Calculated properties

| compound | symmetry | system | method | remark | result |
|---|---|---|---|---|---|
| A15 SnMo3 | Pm-3n | substitutional Pb on the Sn site, 1 in every 8 substituted | DFT (PBEsol) | - | D(E) averaged from about 0.4 eV below to about 0.4 eV above E_F 0.582 states/eV per atom |
| rhombohedral AuMn2C | R-3m | substitutional Li on the Au site, x_Li = 14.3% | DFT (PBEsol) | - | D(E) averaged from about 0.4 eV below to about 0.4 eV above E_F 0.718 states/eV per atom; spin polarization near the Fermi level -3.23 %; M_tot per cell 31.78 Bohr magnetons; maximum local spin moment 2.214 Bohr magnetons |
| monoclinic YMg2Si2 | P2/m | substitutional Sb on the Si site, 1 in every 12 substituted | DFT (PBEsol) | - | D(E) averaged from about 0.4 eV below to about 0.4 eV above E_F 0.359 states/eV per atom |
| orthorhombic Ta3HfSi2 | Fmm2 | neutral Hf antisite on the Ta site (next to 4 Hf, 4 Si and 7 Ta), supercell size: 36 atoms | hybrid DFT (HSE06) | - | D(E) averaged from about 0.4 eV below to about 0.4 eV above E_F 0.433 states/eV per atom |
| cubic InPd3 | Pm-3m | - | r2SCAN+D3(BJ)-ATM | - | D(E) averaged from about 0.4 eV below to about 0.4 eV above E_F 0.695 states/eV per atom |
| orthorhombic Zn6Ni | Cmcm | neutral vacancy on the Zn sublattice (next to 2 Ni and 7 Zn), supercell size: 28 atoms | DFT (LDA) | - | D(E) averaged from about 0.4 eV below to about 0.4 eV above E_F 0.316 states/eV per atom |
| Ba2AuCu3As4 | P-4m2 | neutral Au-on-Cu antisite (4-fold site), 40-atom cell | hybrid DFT (HSE06) | - | D(E) averaged from about 0.4 eV below to about 0.4 eV above E_F 0.311 states/eV per atom |
| hexagonal YbCsS2 | P63/mmc | substitutional Cl on the S site, 1 in every 16 substituted | HSEsol | - | D(E) averaged from about 0.4 eV below to about 0.4 eV above E_F 0.605 states/eV per atom |
| Ti2Co6B | Fm-3m | - | DFT (PBEsol) | - | D(E) averaged from about 0.4 eV below to about 0.4 eV above E_F 0.781 states/eV per atom; maximum local spin moment 0.000 Bohr magnetons |
| Ti10Ga6N | P-31m | Sn substituting for Ti (site 1 of 3), 1 in 20 | hybrid DFT (HSE06) | - | D(E) averaged from about 0.4 eV below to about 0.4 eV above E_F 0.594 states/eV per atom |
| cubic Y4O | Pm-3m | neutral vacancy on the Y sublattice (14-fold site), supercell size: 35 atoms | r2SCAN+SOC | - | D(E) averaged from about 0.4 eV below to about 0.4 eV above E_F 1.078 states/eV per atom |
| monoclinic Pt3SrP | C2/m | neutral vacancy on the Sr sublattice, supercell size: 30 atoms | DFT (r2SCAN) | doubtful: the cells may differ in a second way, such as a distortion that only some of them made, so their differences needn't come from the stated change | D(E) averaged from about 0.4 eV below to about 0.4 eV above E_F 0.312 states/eV per atom |
| Nb2Zr2B3 | C2/m | - | optB88-vdW | - | D(E) averaged from about 0.4 eV below to about 0.4 eV above E_F 0.466 states/eV per atom |
| hexagonal Al3Ga2Sr2Ba | P63/mmc | substitutional Tl on the Ga site, 1 in every 8 substituted | BEEF-vdW | - | D(E) averaged from about 0.4 eV below to about 0.4 eV above E_F 0.443 states/eV per atom |
| tetragonal CuLuAs2 | P4/nmm | substitutional Mn on the Cu site, 1 in every 8 substituted | DFT (PBEsol) | - | D(E) averaged from about 0.4 eV below to about 0.4 eV above E_F 0.251 states/eV per atom; spin polarization near the Fermi level 5.16 %; M_tot per cell 4.257 Bohr magnetons; maximum local spin moment 3.332 Bohr magnetons |
| TaVB3 | Cmcm | - | r2SCAN+SOC | - | D(E) averaged from about 0.4 eV below to about 0.4 eV above E_F 0.308 states/eV per atom |
| tetragonal Ga4In4Mg | I4/mmm | neutral He interstitial, supercell size: 27 atoms | hybrid DFT (HSE06) | doubtful | D(E) averaged from about 0.4 eV below to about 0.4 eV above E_F 0.332 states/eV per atom |
| orthorhombic Pt4HfScSi2 | Amm2 | - | hybrid DFT (HSE06) | - | D(E) averaged from about 0.4 eV below to about 0.4 eV above E_F 0.232 states/eV per atom |
| tetragonal PdRhSrP2 | I-4m2 | - | DFT (r2SCAN) | - | D(E) averaged from about 0.4 eV below to about 0.4 eV above E_F 0.567 states/eV per atom |
| tetragonal PtVNb6 | I4/mmm | neutral Nb antisite on the Pt site, supercell size: 32 atoms | hybrid DFT (HSE06) | - | D(E) averaged from about 0.4 eV below to about 0.4 eV above E_F 0.784 states/eV per atom |
| tetragonal AgZr4Hf | P4/mmm | neutral vacancy on the Zr sublattice (next to 4 Ag and 8 Zr), supercell size: 24 atoms | DFT (r2SCAN) | - | D(E) averaged from about 0.4 eV below to about 0.4 eV above E_F 1.119 states/eV per atom |
| cubic PtRhSi | F-43m | - | DFT (PBEsol) | - | D(E) averaged from about 0.4 eV below to about 0.4 eV above E_F 0.326 states/eV per atom |
| monoclinic Sc6O5 | C2/m | - | r2SCAN+rVV10 | - | D(E) averaged from about 0.4 eV below to about 0.4 eV above E_F 0.480 states/eV per atom |
| Ta2WN3 | P3 | neutral N vacancy, 36-atom cell | HSE03 | - | D(E) averaged from about 0.4 eV below to about 0.4 eV above E_F 0.281 states/eV per atom |